DFT results

## hexagonal GaN, iron on the gallium site paired with the gallium self-interstitial
DFT-HSE06 results
remark: Fe_Ga–Ga_i(+2) has rearranged away from the named sites
binding energy (positive = bound) for Fe_{Ga}⁰ + Ga_{i}²⁺ ⇌ (Fe_{Ga}-Ga_{i})²⁺: 3.18 eV

## monoclinic ZrO2 (space group P2_1/c), interstitial cobalt diffusion, charge state +3, unpaired electrons: 2
DFT-r2SCAN results
remark: If the spin changes on the way, to 4 unpaired electrons, the barrier in r2SCAN could be as low as 2.93 eV
Em in the (1 0 0) plane: 3.10 eV
upper-bound migration barrier for 3D percolation: 3.21 eV

## Sn2GeF8 (space group C2/m), (001) surface, ending in Sn over F, from the bulk band edges
r²SCAN+rVV10 results
VBM depth below vacuum: 6.66 eV

## hexagonal BN, boron on the nitrogen site paired with beryllium on the boron site
PBE0 results
remark: B_N–Be_B(+3) may not be converged; B_N–Be_B(+1) may not be converged
(3+/+) defect level above the top of the valence band: 1.59 eV

## α-quartz GeO2 (space group P3121), F on O's site next to a vacancy of O
DFT-r2SCAN results
metastable (2+/+) defect level above the top of the valence band: 0.64 eV
metastable (+/0) defect level above the top of the valence band: 3.32 eV
metastable (0/−) defect level above the top of the valence band: 3.08 eV

## tetragonal Ru2Sn3, (1 0 0) facet, half a plane of Sn termination above Sn and 2 Ru
DFT-r2SCAN results
mean specific surface energy: 1.82 J/m2
average tensile surface stress (τ11 + τ22)/2: 1.9 N/m

## Y5Sb3 (space group P63/mcm), (0001) surface, ending in half a plane of Y over Y3Sb3
r²SCAN+rVV10 results
surface energy per unit area: 1.09 J/m2

## NiMnP2O7 (space group C2), (2 0 -1) facet, O termination above O, half a plane of NiMnP2O2 and O
r²SCAN+U results
computed surface bandgap Eg: 2.54 eV

## rhombohedral BaTiO3, (11-20) facet, half a plane of O termination above BaTiO, from the bulk band edges
DFT-r2SCAN results
CBM depth below vacuum: 3.35 eV
measured: BaTiO3 (P4mm): electron affinity = 3.82 eV

## Na3La9O3(BO3)8 (space group P-62m), (10-10) facet, half a plane of O termination above 2 La, from the bulk band edges
DFT-HSE06 results
CBM depth below vacuum: 1.23 eV

## CuAu-type In0.5Ga0.5As, silicon on the gallium site paired with an arsenic monovacancy, an ordered alloy
DFT-HSE06 results
binding energy (positive = bound) for Si_{Ga}⁺ + V_{As}⁺ ⇌ (Si_{Ga}-V_{As})²⁺: -0.68 eV
binding energy (positive = bound) for Si_{Ga}⁺ + V_{As}⁺ + e⁻ ⇌ (Si_{Ga}-V_{As})⁺: -0.14 eV
binding energy (positive = bound) for Si_{Ga}⁺ + V_{As}⁺ + 2 e⁻ ⇌ (Si_{Ga}-V_{As})⁰: 0.12 eV

## SrMgSi2P4 (space group I-4), (1 1 0) facet, P termination above MgSi, from the bulk band edges
DFT-HSE06 results
CBM depth below vacuum: 3.85 eV

## wurtzite AlN (space group P6_3mc), gallium on the aluminum site paired with magnesium on the aluminum site
DFT-r2SCAN results
(0/−) defect level above the top of the valence band: 0.34 eV

## FeBrCl (space group Cmc21)
DFT-HSE06 results
computed Eg (monolayer): 3.06 eV

## Cs4PbO4 (space group P2_1/c), (1 0 0) facet, CsO termination above Cs, from the bulk band edges
DFT-HSE06 results
VBM depth below vacuum: 4.24 eV

## Tl7Ag36Te22 (space group Fm-3m), neutral silver monovacancy, site 96k at 0.13 0.13 0.26, Ag-rich
r²SCAN+rVV10 results
ΔEf: 0.50 eV